Simulation summary

B3LYP-D4/C-PCM with no outer waters run on aqueous [CeF3(OH)]⁻ ion, tetrahedral, doublet finished: shortest bonded Ce–F distance = 2.235 Å, maximum bond length r_max(Ce–F) = 2.255 Å, Ce–O(hydroxide) bond distance = 2.295 Å